Calculated properties

| compound | functional | remark | electron barrier [eV] | hole barrier [eV] | experimental value |
|---|---|---|---|---|---|
| monolayer GaS/PtTe interface | r2SCAN+rVV10 with HSE06 band edges | this method failed a lab check: a barrier's change between two contacts, against spectra | 1.17 | 2.10 | - |
| film of Au(100) (Fm-3m) on ZrO2(110) (P21/c) | r2SCAN+rVV10 with HSE06 band edges | this method failed a lab check: a barrier's change between two metals on one substrate | 2.46 | 2.74 | Au on ZrO2: Schottky barrier for electrons = 3.5 eV (ALD film on (100) Si, internal photoemission) |